Simulation summary

## Mg₄In₄Sn (space group I4/mmm, #139)
r2SCAN+rVV10 results
density of states within about 0.4 eV of the Fermi level: 0.373 states/eV per atom

## Ta4Nb2C5 (space group C2/m)
DFT (r2SCAN) results
density of states within about 0.4 eV of the Fermi level: 0.332 states/eV per atom

## Co₂Pd₇Ni₅ (space group P3m1, #156)
optPBE-vdW results
density of states within about 0.4 eV of the Fermi level: 1.462 states/eV per atom
spin polarisation near the Fermi level: -59.62 %
largest spin moment on one atom: 1.976 μB

## ordered Hf₀.₆Ti₀.₄C (space group C2/m, #12)
DFT (r2SCAN) results
density of states within about 0.4 eV of the Fermi level: 0.135 states/eV per atom

## Y₂Pt₃AlSi₄ (space group P4̄m2, #115), Lu substitutional on Y, 1 out of 8
HSE12s results
density of states within about 0.4 eV of the Fermi level: 0.222 states/eV per atom

## TaIrCo₆ (space group P4/mmm, #123), In substitutional on Ir, 1 out of 4
r2SCAN+rVV10 results
density of states within about 0.4 eV of the Fermi level: 0.855 states/eV per atom
spin polarisation near the Fermi level: -54.63 %
net spin moment of the cell: 32.41 μB
largest spin moment on one atom: 1.758 μB

## VSiC₂ (space group P3m1, #156), neutral C-site vacancy (site 4 of 6), cell size N_atoms = 48
DFT-PBEsol results
density of states within about 0.4 eV of the Fermi level: 0.436 states/eV per atom

## Nb₂Cr₃Si (space group P6₃/mmc, #194), As substitutional on Si, 1 out of 6
hybrid DFT (HSE06) results
density of states within about 0.4 eV of the Fermi level: 0.337 states/eV per atom

## W3Mo3Cr2N8 (space group P3m1), Sb substituting for Mo (site 3 of 3), 16.7% Sb
DFT (r2SCAN) results
density of states within about 0.4 eV of the Fermi level: 0.459 states/eV per atom

## GeSi₃C (space group R3m, #160)
GFN1-xTB (tight binding) results
density of states within about 0.4 eV of the Fermi level: 0.116 states/eV per atom

## NbV5IrAu (space group Pmm2)
DFT-PBEsol results
density of states within about 0.4 eV of the Fermi level: 1.083 states/eV per atom
shear modulus (Hill average): 101.4 GPa
Young's modulus (Hill average): 265.0 GPa
highest zone-centre vibration of the computed cell: 330.4 cm⁻¹
energy of mixing from V6IrAu and Nb6IrAu in the Pm-3 structure: 32.53 meV/atom
Poisson's ratio (Hill average): 0.307

## Ag2ZnAsS4 (space group I-4)
BEEF-vdW results
density of states within about 0.4 eV of the Fermi level: 0.306 states/eV per atom

## TiV₂Ir (space group F4̄3m, #216)
DFT (r2SCAN) results
density of states within about 0.4 eV of the Fermi level: 0.824 states/eV per atom

## V₃Mn₄Ga (space group Pmmm, #47)
DFT-PBEsol results
density of states within about 0.4 eV of the Fermi level: 0.657 states/eV per atom
spin polarisation near the Fermi level: -41.66 %
largest spin moment on one atom: 0.902 μB

## Sn₂Ge₄Te₇ (space group R3̄m, #166)
BEEF-vdW results
density of states within about 0.4 eV of the Fermi level: 0.438 states/eV per atom

## ZrNbSb (space group I4/mmm, #139)
MGGAC results
density of states within about 0.4 eV of the Fermi level: 0.495 states/eV per atom

## Au6Cu5 (space group Immm), Zn substituting for Au (next to 5 Au and 6 Cu), 1 in 18
DFT (r2SCAN) results
density of states within about 0.4 eV of the Fermi level: 0.280 states/eV per atom

## Mg₄RhPd₂Ag (space group R3̄m, #166), neutral antisite Mg on the Ag sublattice, cell size N_atoms = 32
revTPSS results
density of states within about 0.4 eV of the Fermi level: 0.406 states/eV per atom

## PdAgF₄ (space group C2/c, #15)
vdW-DF3-opt1 results
density of states within about 0.4 eV of the Fermi level: 0.519 states/eV per atom

## Cu₇In₆ (space group R3̄m, #166)
r2SCAN+SOC results
density of states within about 0.4 eV of the Fermi level: 0.319 states/eV per atom

## RuO₂ (ruthenia) (space group P4₂/mnm, #136), Co substitutional on Ru, 12.5% Co doping
r2SCAN+SOC results
density of states within about 0.4 eV of the Fermi level: 0.574 states/eV per atom

## BaMnP (space group P4/nmm, #129), As substitutional on P, 1 out of 8
DFT-PBEsol results
density of states within about 0.4 eV of the Fermi level: 0.776 states/eV per atom
spin polarisation near the Fermi level: -24.34 %
net spin moment of the cell: 12.1 μB
largest spin moment on one atom: 1.578 μB

## zeta′-Au₅Sn, Re substitutional on Au (next to 10 Au and 2 Sn), 1 out of 20
MS1 results
density of states within about 0.4 eV of the Fermi level: 0.397 states/eV per atom

## Ba₃CaRu₂O₉ (space group P3̄m1, #164)
LAK results
density of states within about 0.4 eV of the Fermi level: 0.614 states/eV per atom